compound	theory	work of separation per unit area [J m-2]	shortest interatomic distance across the interface [Å]	interface dipole barrier [eV]
ZnTe(100) covered by BiOBr(001)	r²SCAN+rVV10	0.198	3.44	-0.177